Simulation summary

| formula | case | method | surface energy [J/m2] |
|---|---|---|---|
| fcc Th | (311) facet | r²SCAN | 1.3 |